First-principles data

| Formula | Symmetry | Theory | Result |
|---|---|---|---|
| Mg2IrGa | P63/mmc | r2SCAN | average partial charge on magnesium by Bader partitioning 1.54 e; average partial charge on iridium by Bader partitioning -3.09 e; average partial charge on gallium by Bader partitioning 0.01 e |
| PtSiP | P21 | r2SCAN | average partial charge on platinum by Bader partitioning -0.98 e; average partial charge on silicon by Bader partitioning 1.37 e; average partial charge on phosphorus by Bader partitioning -0.39 e |
| RuPdAl2 | P4/mmm | r2SCAN | average partial charge on ruthenium by Bader partitioning -2.47 e; average partial charge on palladium by Bader partitioning -1.53 e; average partial charge on aluminum by Bader partitioning 2.00 e |
| LaPt2GaGe | P4/nmm | r2SCAN | average partial charge on lanthanum by Bader partitioning 1.67 e; average partial charge on platinum by Bader partitioning -1.19 e; average partial charge on gallium by Bader partitioning 0.41 e; average partial charge on germanium by Bader partitioning 0.30 e |
| C10H8N2O4 | P21 | r2SCAN+rVV10 | average partial charge on carbon by Bader partitioning 0.36 e; average partial charge on hydrogen by Bader partitioning 0.10 e; average partial charge on oxygen by Bader partitioning -0.86 e; average partial charge on nitrogen by Bader partitioning -0.47 e |
| Pd12CuSn3 | P4/mmm | r2SCAN | average partial charge on palladium by Bader partitioning -0.25 e; average partial charge on copper by Bader partitioning 0.30 e; average partial charge on tin by Bader partitioning 0.89 e |
| BaNiZn3 | Pm-3m | r2SCAN | average partial charge on barium by Bader partitioning 1.20 e; average partial charge on nickel by Bader partitioning -0.68 e; average partial charge on zinc by Bader partitioning -0.17 e |
| LiEuBi | Pnma | r2SCAN+rVV10 | average partial charge on lithium by Bader partitioning 0.85 e; average partial charge on europium by Bader partitioning 1.23 e; average partial charge on bismuth by Bader partitioning -2.09 e |
| V2FeAl | I4/mmm | r2SCAN | average partial charge on vanadium by Bader partitioning 0.31 e; average partial charge on iron by Bader partitioning -1.13 e; average partial charge on aluminum by Bader partitioning 0.51 e |
| Ag2Pd3Se6 | C2/m | r2SCAN | average partial charge on silver by Bader partitioning 0.39 e; average partial charge on palladium by Bader partitioning 0.32 e; average partial charge on selenium by Bader partitioning -0.29 e |
| Y3FeZn | C2/m | r2SCAN | average partial charge on yttrium by Bader partitioning 1.16 e; average partial charge on iron by Bader partitioning -1.69 e; average partial charge on zinc by Bader partitioning -1.80 e |
| SrIn6Sn2 | P4/mmm | r2SCAN | average partial charge on strontium by Bader partitioning 1.39 e; average partial charge on indium by Bader partitioning 0.03 e; average partial charge on tin by Bader partitioning -0.78 e |
| Sc3TiRu4 | R-3m | r2SCAN | average partial charge on scandium by Bader partitioning 1.48 e; average partial charge on titanium by Bader partitioning 1.40 e; average partial charge on ruthenium by Bader partitioning -1.46 e |
| NbVAl2 | I4/mmm | r2SCAN | average partial charge on niobium by Bader partitioning -0.24 e; average partial charge on vanadium by Bader partitioning 0.43 e; average partial charge on aluminum by Bader partitioning -0.10 e |
| monoclinic silicon arsenide | - | r2SCAN+rVV10 | average partial charge on silicon by Bader partitioning 0.83 e; average partial charge on arsenic by Bader partitioning -0.83 e |
| PbFCl-type CaBrF | P4/nmm | r2SCAN+rVV10 | average partial charge on calcium by Bader partitioning 1.64 e; average partial charge on bromine by Bader partitioning -0.79 e; average partial charge on fluorine by Bader partitioning -0.85 e |